Computed values

vdW-DF2 predicts that zirconium replacing calcium (Zr_Ca) in calcium rhodium germanide CaRh2Ge2 (I4/mmm) (1 out of 5) has a N(E) within ~0.4 eV of E_F of 0.522 states/eV per atom. r²SCAN+rVV10 gives germanium replacing arsenic (Ge_As) in scheelite-type lanthanum arsenate (1 out of 4) a net spin magnetisation per cell of 1 μB and a maximum site-projected spin moment of 0.172 μB. HSEsol predicts that the (10-10) surface plane of NbMoCo4 intermetallic (P-3m1) (12.1 Å slab) has a theoretical bandgap energy of 0.00 eV. HISS gives the (001) surface plane of hafnium titanium oxide Hf2TiO6 (P42/mnm) (9.4 Å slab) an electron affinity of 1.48 eV.